DFT results

## InCoF₆ [R-3, #148]
PBEsol+SOC results
total magnetic moment per atom: 0.5 μ_B/atom